Calculated properties

| Formula | Space group | Case | experiment | Functional | Remark | Result |
|---|---|---|---|---|---|---|
| Ga3Se2S | - | sheet | - | GGA-PBE | - | formation enthalpy -0.62 eV atom⁻¹ |
| InAlS3 | Cm | free-standing 2D crystal, 2 layers | - | revPBE+D3(BJ) | doubtful | conduction band minimum below the vacuum level 5.23 eV |
| In3AlO6 | R3 | point defect Cd_In (site 3 of 3), 1 in 12 | - | GGA-PBE | - | net μ_spin per cell 1 μ_B; maximum site-projected spin moment 0.099 μ_B |
| ScInAl2O6 | R3 | point defect Va_In^×, 40-atom cell, from the pure elements | - | GGA-PBEsol | - | E_f 8.08 eV |
| CdZnSeTe | P3m1 | (11-20) surface plane, 8.7 Å film | - | HSE03 | - | calculated E_gap 2.12 eV |
| rock-salt HfC | - | - | a = 4.65 Å (fcc) | GGA-PBEsol | - | lattice constant a 4.605 Å |
| In5Ga2P7 | Cm | point defect Pb_In (site 3 of 3), 1 in 10 | - | PBE+D3(BJ) | - | calculated widest gap in the density of states around EF 0.365 eV; calculated gap between the highest occupied and lowest unoccupied levels 0.000 eV |
| CoCuGeSi | Pmc2_1 | (010) surface plane, 11.5 Å film | - | GGA-PBEsol | - | calculated E_gap 0.00 eV |
| CaAg | - | (001) film, about 14 Å thick, with Au for the outermost Ag | - | GGA-PBEsol | - | calculated E_gap 0.00 eV |
| LiF | I4/mmm | Hg substituting for Li, under +0.5% of biaxial strain in the (001) plane, 1 in 16 | - | SevenNet-0 (machine-learned potential) | - | energy of substitution 5.81 eV |
| orthorhombic NiGe | Pnma | (010) surface, 6.9 Å film | - | GGA-PBEsol | - | average nearest-neighbor distance 2.322 Å; extent of the slab's atomic coordinates along the surface normal 5.218 Å; minimum interatomic distance 2.310 Å |
| KHS | P2_1/m | - | - | GGA-PBEsol | - | volume per atom 22.1 Å³/atom |
| Cu2STe | P4mm | free-standing 2D crystal, 1 layer | - | PBE+D3(BJ) | doubtful | electronic DOS in a window of about ±0.2 eV centered on the Fermi energy 0.512 states/eV per atom |
| SnPbGe2 | P3m1 | (11-20) surface plane, 4.5 Å film | - | PBE+D3(BJ) | doubtful: it includes the strain energy of another functional's geometry | surface energy per unit area 0.57 J m⁻² |
| Al2InGa3N6 | C2/m | - | - | GGA-PBE | doubtful | average electronic part of the relative permittivity 7.551; n∞ (orientational average) 2.748 |
| rutile VO2 | P4_2/mnm | point defect W_V, 25% W | - | DFT-LDA | - | electronic DOS in a window of about ±0.4 eV centered on the Fermi energy 0.666 states/eV per atom |
| SnGeSb4Te8 | C2/m | - | - | rev-vdW-DF2 | - | lattice constant a 27.52 Å; lattice constant b 4.329 Å; lattice constant c 7.518 Å; ρ_calc 6.327 g cm⁻³; average nearest-neighbor distance 3.031 Å; cell angle beta (conventional cell) 95.38 degrees |
| Na4MgZnSi2O8 | P1 | - | - | GGA-PBE | - | electron effective mass 0.43 m_0 |
| 4H-Ag | - | (0001) surface plane, 16.9 Å film | Ag (Fm-3m): mean surface energy 1.1 J/m² (solid-vapour, at the melting point) | GGA-PBEsol | - | surface energy per unit area 1.16 J m⁻² |
| TaNbC2 | P-6m2 | point defect Mo_Nb, 1 in 9 | - | DFT-LDA | - | electronic DOS in a window of about ±0.4 eV centered on the Fermi energy 0.700 states/eV per atom |
| delta-WN | P-6m2 | (11-20) surface plane, 5.7 Å film | - | PW91 | doubtful | electronic DOS in a window of about ±0.2 eV centered on the Fermi energy 0.355 states/eV per atom |
| Hg4TeSe3 | P-43m | - | - | DFT-LDA | - | volume per atom 29.5 Å³/atom |
| La3LuO4Cl4 | I4mm | - | - | SevenNet-l3i5 (machine-learned potential) | - | ω_max(Γ) of the simulation cell 552.2 cm⁻¹ |
| PtCuAl3 | P3m1 | Ag substituting for Pt, under +2% of biaxial strain in the (0001) plane, 1 in 9 | - | GGA-PBE | doubtful | electronic DOS in a window of about ±0.4 eV centered on the Fermi energy 0.256 states/eV per atom |